Q: What does HSE06 give for SrNiGa3 (100) in I4mm, No. 107 (10.7 Å slab) (remark: doubtful: it includes the strain energy of another functional's geometry)?
A: The E_surf is 0.96 J/m2.

Q: What does r²SCAN give for VMo2 in P21/m, No. 11?
A: The shortest interatomic distance is 2.574 Å.

Q: What does HSE06 give for the Al_Si defect in Pt2Co2SiGe in P4mm, No. 99 (site fraction 1/4)?
A: The electronic DOS in a window of about ±0.4 eV centered on the Fermi energy is 0.181 states/eV per atom, the degree of spin polarisation around E_F is -34.39 %, the net spin magnetic moment per cell is 8.736 Bohr magnetons and the max. atomic spin moment m_s is 1.644 Bohr magnetons.

Q: What does PBEsol give for the Mn_Yb^{0} defect in Yb2MnSe4 in Fd-3m, No. 227 (periodic cell with 28 atoms)?
A: The average outward movement of the atoms coordinating the defect site is -0.253 Å and the maximum change in position of a host atom is 0.273 Å.

Task: estimate the GAM result for the P_O defect (next to 4 Lu) in pyrochlore Lu2Ir2O7 (site fraction 1/28).
Answer: electronic DOS in a window of about ±0.4 eV centered on the Fermi energy 0.492 states/eV per atom

Q: What does PET-OMAD-S (machine-learned potential) give for the V_Sn^{0} defect (next to 2 Se and 4 Te) in Sn2Ge5Se3Te4 in P1, No. 1 (pure-element reservoirs, 28-atom supercell)?
A: The defect formation energy is 0.73 eV.

Task: estimate the r²SCAN result for Cs2ReFBr5 in I4mm (remark: not the ground state).
Answer: E_form -1.61 eV per atom

Q: What does PET-OMAD-S (machine-learned potential) give for the Mo_Ta^{0} defect (next to 1 Mo, 3 Ta and 4 W) in Ta3W4Mo2 in P-3m1, No. 164 (pure-element reservoirs, 36-atom supercell)?
A: The defect formation energy is -0.07 eV.

Task: estimate the HISS result for Ba2CN2I2 (010) in C2/m, No. 12 (9.5 Å slab).
Answer: computed E_gap 4.48 eV

Q: What does r²SCAN give for the Si_N defect (site 1 of 5) in Ga2Al2BN5 in Imm2, No. 44 (with 10% silicon)?
A: The unit cell dimension a is 3.055 Å, the cell length b is 3.053 Å, the lattice parameter c is 22.91 Å, the ⟨d⟩ from the doped site to its 4 NNs is 2.228 Å and the ΔV/V (per-atom volumes) is 8.976 %.

Q: What does HSE06@PBE give for GaAl2As3 (11-20) in P3m1, No. 156 (4.0 Å slab)?
A: The conduction band minimum below the vacuum level is 3.38 eV.

Task: estimate the HSE06 result for the (010) surface of AgSbSe in Pnma (4.3 Å film).
Answer: conduction band minimum below the vacuum level 4.49 eV